Computed values

Within transition-state theory with Eckart tunneling on ωB97M-V//ωB97X-D3(BJ), the protonolysis reaction SiCl3I(g) + HI(g) → SiCl2I2(g) + HCl(g) (remark: this method missed its lab check on rates) is found to have a log10 of the high-pressure-limit rate constant (cm³ molecule⁻¹ s⁻¹) at 100 °C of -38.9, a log10 of the high-pressure-limit rate constant (cm³ molecule⁻¹ s⁻¹) at 200 °C of -33.4, a log10 of the high-pressure-limit rate constant (cm³ molecule⁻¹ s⁻¹) at 300 °C of -29.9 and a log10 of the high-pressure-limit rate constant (cm³ molecule⁻¹ s⁻¹) at 400 °C of -27.3. Within r2SCAN ΔSCF on HSE06 geometries, a Si atom (bonded to 4 O at 1.59 to 1.77 Å; 3.9 Å from the defect's centre; 3.0 Å into the amorphous SiO2 from the interface) at an O vacancy (charge +2; 4.6 Å into the amorphous SiO2 from the interface) in a stack of SiO2 on 4H-SiC(1-100) (remark: atoms' shifts narrowly missed their lab check; one small model of the interface; atoms move off their sites; the frozen core made Si's shifts 12% too large in test molecules; includes this model's interface dipole; not converged with the cell's size) is found to have a Si 2p XPS chemical shift from the mean binding energy in the defect-free 4H-SiC interior of 3.85 eV. Within HISS, the (Va_C–Si_C) defect complex in cubic C [Fd-3m, cubic] (net spin 2 μB at charge 0 and 1 μB at charge -1) (remark: such values missed their lab check) is found to have a reorganization energy in charge state 0, from the optimized geometry of charge state -1 of 0.20 eV, a Huang–Rhys factor in charge state 0, starting from the geometry of charge state -1 of 3.8, an effective phonon energy ħΩ in charge state 0, along the 0/-1 configuration coordinate of 53 meV, a reorganization energy in charge state -1, from the optimized geometry of charge state 0 of 0.39 eV, a Huang–Rhys factor in charge state -1, starting from the geometry of charge state 0 of 5.2 and an effective phonon energy ħΩ in charge state -1, along the 0/-1 configuration coordinate of 75 meV. A Va_O center in fluorite CeO2 (net spin 1 μB at charge +1 and 2 μB at charge 0) was studied in DD-r2SCAN (remark: such values missed their lab check), where its vertical optical ionization energy, electron to the conduction band, initial charge state 0 equals 1.09 eV and its vertical transition energy for radiative hole capture, initial charge state 0 equals 2.51 eV. Interstitial Pt in 4H-SiC [P63mc] (4H polytype, charge +1, spin 1/2, about C1 symmetry, nucleus: Si with 3 C at 1.79 to 2.03 Å and 1 Pt at 2.14 Å, 2.95 Å from the atom with the most spin) was studied in DFT-HSE06 (remark: the isotropic part lacks core polarization), where its isotropic hyperfine interaction with the ²⁹Si nucleus equals -40.1 MHz and its anisotropic part b of the silicon-29 hyperfine interaction (where A∥ = a + 2b) equals -2.98 MHz. Within RPBE, a single Zn atom adsorbed on clean TaC(100) (unreacted with the surface) (remark: the same calculation in r2SCAN+rVV10 missed its lab check) is found to have a binding energy relative to the free atom (positive = bound) of 0.10 eV. Within ωB97X-D3(BJ), the ligand redistribution TaH3Cl2(g) + SiH4(g) → TaH4Cl(g) + SiH3Cl(g) is found to have a r(Ta–Cl) of the reacting bond in the first reactant of 2.26 Å, a MBO of the reacting Ta–Cl bond in reactant 1 of 1.21, a Ta partial charge in the first reactant (Hirshfeld scheme) of 0.52 e, a length of the reacting Si–H bond in the second reactant of 1.48 Å, a Mayer's bond order for the reacting silicon-hydrogen bond in the second-listed reactant of 0.96 and a Hirshfeld charge at the Si center of the second reactant of 0.29 e. Within one-shot HSE06 on r2SCAN+rVV10 orbitals and geometries, an unsupported (101) thin film of I41/amd anatase TiO2 with a thickness of 6 metal-atom layers (2×1 cell, bare, doped with 1 Ge for Ti per 39 Å² cell, dopants in the second cation layer) (remark: not checked against measurements; one-shot gaps come out too wide in this compound; the k-mesh can miss a band edge) is found to have an electron affinity E_ea of the film face nearer the dopant atoms of 4.19 eV, an electron affinity χ on the far side of the film of 4.22 eV and a calculated band gap E_g (counting any surface states) of 4.17 eV. Within PBEsol on HSE06 geometries, a vacancy of O next to a vacancy of O in theta-Al2O3 [C2/m] (charge -1, spin 1/2, on the O site with 3 Al at a mean 1.83 Å and the O site with 3 Al at a mean 1.79 Å, about C1 symmetry, nucleus: Al with 6 O at 1.84 to 2.04 Å, 5.28 Å from the atom with the most spin) is found to have a ²⁷Al quadrupolar coupling constant of 3.30 MHz and a net unpaired spin inside the atomic Voronoi polyhedron of 0.008 electrons. Within PBEsol on r2SCAN geometries, a Ca_W center in tetragonal W2N [I4_1/amd, tetragonal] (remark: not checked against measurements; the host's order may not be its lowest) is found to have a Ca impurity formation energy, referenced to bulk Ca and bulk W of -0.57 eV. Within ωB97M-V/SMD//B3LYP-D4, the Zr-O bond cleavage of cluster Zr(OH)3-OZr(OH)3 (modelling ZrO2) by aqueous oxalic acid (3 further explicit waters, etchant at 1 mol/L, a path on which the metal first binds the new group) (remark: this method missed its lab check; the metal has fewer neighbors than in many solids, so may react far more easily than its film; the metal may hold too few waters; ωB97M-V's barriers on metals are below measured ones; forms with a further bridge, which can be much lower, were left out) is found to have a gas-phase electronic component of the free-energy barrier at 25 °C of -60.2 kJ/mol, an implicit solvation contribution to the free energy barrier at 25 °C of 109.6 kJ/mol, a contribution of the zero-point energy change to the free energy of activation at 25 °C of -4.4 kJ/mol, a thermal enthalpy term in the activation free energy at 25 °C of -2.7 kJ/mol and an entropic component of the activation free energy (−TΔS, 25 °C) of 8.1 kJ/mol. Within DFT-r2SCAN, an O atom (bonded to 3 In; 2.96 Å from the defect) at an O vacancy with one H 3.7 Å away (charge -1; as H on metal; the missing O was bonded to 1 In and 2 Zn; the metals nearest to the vacant site are In at 1.7 Å, Zn at 1.8 Å, Zn at 1.9 Å, Zn at 2.5 Å and Zn at 3.2 Å) in low-density non-crystalline InGaZnO4 (mass density 5.24 g/cm³) (remark: such values missed their lab check; a learned potential made the glass; metals trap two of the electrons, and in HSE06 such forms are almost never as stable as charge +1) is found to have a ¹⁷O NMR quadrupolar coupling parameter C_Q of 4.97 MHz and an asymmetry parameter η of the electric field gradient tensor of 0.80. Within DFT-HSE06, Al on Si's site next to Al on Si's site in Si2N2O [Cmc21] (in its lowest form at each charge) (remark: the supercell may bias an open shell's anisotropy; a charge isn't stable at this strain; not checked against measurements) is found to have a hydrostatic strain-induced shift in formation energy for charge state q = +1 at ΔV/V = +1.5%, with E_F at the valence band maximum of -164 meV, a change in defect formation energy at +2% biaxial strain in the (001) plane for charge state +1, with the Fermi level at the VBM of -389 meV and a formation energy relative to the unstrained crystal at +1% strain under [100] uniaxial stress, charge +1, Fermi energy at the valence band edge of -80 meV. SiCl4 adsorbed on Ni/Si-terminated NiSi(111) precovered with 1.3 iPr-amd per nm² (1.54 nm² cell, iPr-amd: N,N'-diisopropylacetamidinate) was studied in optB88-vdW//rev-vdW-DF2 (remark: the same calculation in rev-vdW-DF2 missed its lab check on clean surfaces; the clean surface's cell may differ in width), where its change in E_ads with respect to the pristine surface (positive = less strongly bound) equals -0.13 eV. Within DFT-HSE06, the (Va_Ga–Hf_Ga) defect complex in β-Ga2O3 [C2/m, monoclinic] (in its lowest form at each charge) (remark: its two charges lie on unlike sites or axes; not checked against measurements) is found to have an E(0/-2) - E_VBM of 1.84 eV, a pressure derivative of the (0/-2) level position above the valence-band maximum of 15 meV/GPa and a rate of change with pressure of E_C − E_T for the (0/-2) level of 31 meV/GPa. Within DFT-HSE06, Sn on C's site in B4C [Cm] (on the 2a site with 6 B neighbours at a mean 1.74 Å) (remark: the host's gap may be too narrow) is found to have an E(+1/0) - E_VBM of 0.12 eV and an E_CBM - E(+1/0) of 3.69 eV. Within transition-state theory on PBEsol, an isolated Zn adatom on single-layer hexagonal BN (remark: the same calculation in r2SCAN+rVV10 missed its lab check on barriers; a barrier under about 0.01 eV isn't resolved; the prefactor is assumed, and may be tenfold off; only a scale, as the barrier is under 3 kT) is found to have a site-to-site jump frequency per path along the easiest direction at 25 °C of 4.9e+12 s⁻¹, a site-to-site jump frequency per path along the easiest direction at 100 °C of 6.5e+12 s⁻¹, a site-to-site jump frequency per path along the easiest direction at 250 °C of 9.5e+12 s⁻¹ and a site-to-site jump frequency per path along the easiest direction at 400 °C of 1.3e+13 s⁻¹. The etch step *NbF3 + *F → NbF4(g) (the Nb is an adatom, and takes F from the terrace) on Nb(110) whose terrace holds 0.8 F atoms per nm² (1.23 nm² cell) was studied in r2SCAN+rVV10 (remark: not checked against measurements), where its surface reaction energy before product desorption equals 0.09 eV. Within optB88-vdW//rev-vdW-DF2, the reaction H2O2* → 2 OH* on Mo(110) precovered with 8.9 Cl per nm² (1.12 nm² cell) (remark: not checked against measurements; an adsorbed state may be short-lived; only a state on top of the layer, and a chemisorbed one may have been missed; the layer rearranges into a higher form than its reference, and a lower one may exist) is found to have a reaction energy for separately adsorbed reactants and products of -4.62 eV. Within RPBE//rev-vdW-DF2, the reaction H2* → 2 H* on Al/Cu-terminated θ-CuAl2(101) (remark: only an estimate, as no saddle converged) is found to have an activation barrier relative to the adsorbed reactant of 0.82 eV and a TS energy vs. gas-phase reactant of 0.83 eV. Within PBEsol (partly with r2SCAN force constants) + T-matrix, a Cu_Ga center in wurtzite GaN (charge -1, 1 unpaired electron) (remark: not checked against measurements; the defect's scattering is probably a little low; a charged defect's resonance can depend on the cell's size; leaves out scattering by the defect's spin or reorientation; sensitive to a small gap between the defect's levels) is found to have a lowest resonant phonon-scattering frequency, sharp or broad, from the scattering phase shifts of 1.7 THz. the gas-phase dissociation TiEt4⁻ → TiEt3⁻ (rearranged) + C2H5 was studied in ωB97M-V//ωB97X-D3(BJ) (remark: not checked against measurements; a ground state's spin is unsure), where its fragmentation energy at 0 K equals 2.81 eV. A neutral Mg atom on Ga's site in clean GaAs(111)A-2×2 (1.66 nm² cell) was studied in r2SCAN+rVV10 (remark: this method missed its lab check; a carrier lies partly on the slab's underside), where its surface-layer segregation energy relative to the fifth atomic layer (negative if favorable) equals -0.29 eV and its segregation energy E_seg in the third atomic layer relative to the fifth (negative if favourable) equals -0.19 eV. Within LDA on r2SCAN+rVV10 geometries, an m-HfO2 (-111) slab in vacuum (P21/c, 6 cation layers) (with 2 H2O taken up on each face, doped with 2 Y for Hf and 1 O vacancy per 44 Å² cell, dopants in the middle layers) (remark: not checked against measurements; sensitive to the arrangement of H) is found to have an absolute change on doping in the vacuum-level difference between the two faces of 0.44 eV. An O atom (neighbours Ga at 1.85 Å (which has 4 O), Ga at 2.00 Å (4 O), In at 2.21 Å (6 O), In at 2.32 Å (5 O); 3.21 Å from the defect) at interstitial H (charge -1; as H on metal; nearest metals In at 1.8 Å, In at 1.9 Å, Ga at 2.9 Å, Ga at 3.0 Å and Ga at 3.1 Å) in amorphous 3:2:1 indium-gallium-zinc oxide was studied in HSE06 ΔSCF on r2SCAN geometries (remark: not checked against measurements; a learned potential made the glass; usually not the lowest form at this charge; includes a lasting rearrangement of the glass; without the cell's charged background, about 0.2 eV higher per unit of positive charge), where its core-electron binding energy shift ΔCEBE of O 1s from the O mean in the defect-free film equals 0.43 eV. Within rev-vdW-DF2, the band of the scissor of NH2 bonded to Al and Hf (one mode per cell) at the reacting site after the step N-H* + N-Hf(NH2)3* → (N)2Hf(NH2)2* + NH3 (earlier: HfCl4 binds at N-H and loses Cl as HCl, then NH3 replaces the grafted group's Cl with NH2, releasing HCl (three times)) on AlN(10-10), with one NH2 on each top Al and one H on each top N (0.9 nm² cell) (remark: not checked against measurements; the product may have lower forms) is found to have an IR intensity per cell from the dynamic dipole normal to the surface of 2.7 km/mol. the process Si(CH3)2(NH2)(NHSiH3) + H2O2 → Si(CH3)2(NH2)(OOH) + SiH3(NH2) in the aqueous phase (undissociated molecules at 1 mol/L in pure water, no explicit solvent) was studied in DLPNO-CCSD(T)/CBS//B3LYP-D4 plus ωB97M-V/SMD solvation (remark: checked against only a few measurements), where its Δ_rG(25 °C) equals -29.4 kJ/mol. A Va_Y center in cubic Y2O3 [Ia-3, cubic] (on the Y site with 6 O neighbours at a mean 2.28 Å, net spin 1 μB at charge -2 and 0 μB at charge -3) was studied in DD-r2SCAN (remark: one charge is never the lowest (negative U); the host also self-traps holes; such barriers missed their lab check, and real ones can be far lower), where its non-radiative hole-capture barrier by Marcus theory, starting from charge state -3 equals 0.19 eV. C on O's site next to Nb on Zr's site in monoclinic ZrO2 [P21/c] (charge -1, on the O site with 4 Zr at 2.15 to 2.27 Å) was studied in DFT-r2SCAN (remark: such values missed their lab check), where its initial-state shift in O 1s core-electron binding energy (ΔCEBE) from its perfect-crystal value, for a single atom 4.7 Å from the defect center equals -0.27 eV and its initial-state shift in O 1s core-electron binding energy (ΔCEBE) from its perfect-crystal value, for a single atom 5.1 Å from the defect center equals -0.27 eV. the gas-phase protonolysis CpRh(C2H4)2 + CH3SH → Rh(C2H4)2(CH3S) + CpH was studied in ωB97X-D3(BJ), where its r(Rh–C) of the reacting bond in the first reactant equals 2.20 Å, its MBO of the reacting Rh–C bond in reactant 1 equals 1.83, its Rh partial charge in the first reactant (Hirshfeld scheme) equals 0.37 e, its length of the reacting H–S bond in the second reactant equals 1.34 Å and its Mayer's bond order for the reacting hydrogen-sulfur bond in the second-listed reactant equals 0.98. Within RPBE on r2SCAN geometries, vacancy-mediated migration of lanthanum in trigonal Ni2Al3 [P-3m1, trigonal] (on Al's site, paired with a vacancy of Al) (remark: the same calculation in r2SCAN missed its lab check) is found to have an activation energy of diffusion at a fixed vacancy concentration of -0.27 eV. Within r2SCAN+rVV10, the reaction Ga-O-H* + Zr(NMe2)4 → Ga-O-Zr(NMe2)3* + HNMe2 (next cycle's ligand exchange; following O-H* + GaMe3 → O-GaMe2* + CH4 and then O-GaMe2* + H2O → O-GaMe(OH)* + CH4 and then O-GaMe(OH)* + H2O → O-Ga(OH)2* + CH4; the grafted Ga is bonded to one O and one OH of the surface) on α-cristobalite SiO2(101) at a hydroxyl coverage of 4.9 nm⁻² (one OH per silanol Si) (1.63 nm² cell) (remark: other bonds change too; the starting surface has a lower form; charges from the smooth valence density) is found to have a Bader charge on the reacting O atom in the transition state of -1.33 e, a Bader charge on the reacting H atom in the transition state of 0.61 e, a Bader charge on the reacting Zr atom in the transition state of 2.39 e and a Bader charge on the reacting N atom in the transition state of -1.29 e.